DFT results

RPBE ΔSCF on r2SCAN+rVV10 geometries gives a surface Ta atom (bonded to 5 N, and to Cl of the adsorbate; 0.5 Å below the adsorbate-free surface's top heavy atom; one of 2 alike) beside reacted SOCl2 (split into OS (on Ta) and 2 × Cl (on Ta)) on adsorbate-free cubic-phase TaN(100) with structural distortion (coverage 0.65 × 10¹⁴ cm⁻²) (remark: its lab check passed, but had no case like this; the thin slab distorts; the surface is metastable, as it has a lower form; the slab is probably too thin, so it may be 0.4 eV off; other products may be lower) a Ta 4f7/2 CLS relative to the substrate component of 0.03 eV.

RPBE ΔSCF on r2SCAN+rVV10 geometries gives a Ta atom (bonded to 5 F, and to Mo of the surface) of intact adsorbed TaF5 on adsorbate-free Mo (110) facet (coverage 0.89 × 10¹⁴ cm⁻²) (remark: not checked against measurements; partly dissociated, with a bond stretched by over 18%; less sure for a transition metal in a compound) a XPS chemical shift of Ta 4f7/2 vs. Ta bonded to 5 F in TaF₅(g) (adsorbate-free surface work function added) of -6.24 eV.